HSE06 hybrid DFT run on HfPtS2Se2 (P-3m1, No. 164), neutral hafnium antisite on the platinum site (Hf_{Pt}), 24 atoms per supercell finished: calculated widest gap near the Fermi level = 0.981 eV, calculated gap between filled and empty levels = 0.981 eV
r²SCAN+D3(BJ) run on ZrGe2N4 (Cc, No. 9), zirconium-site indium (In_{Zr}), 25% In-doped (remark: doubtful) finished: calculated widest gap near the Fermi level = 1.005 eV